Formula	Case	Functional	Remark	Result
WMoSSe3	In_W defect in a sheet, 1 out of 6	r2SCAN	doubtful	electron affinity 5.17 eV
6R-TaSe2	P_Se defect (site 1 of 4), 1 out of 16	rVV10	-	substitution energy 0.67 eV